DFT results

At the HSE06 level, TlNbO<sub>4</sub> (P2/c, no. 13) shows an average distance from the Tl site to its 6 nearest neighbors of 2.257 angstrom.
According to PBEsol, Sr<sub>2</sub>TlTaO<sub>6</sub> (C2/m, no. 12) has an average distance from the Tl site to its 6 nearest neighbors of 2.243 angstrom.
According to HSE06, TlLiCd3O4 (Cm) has an average distance from the Tl site to its 6 nearest neighbors of 2.901 angstrom.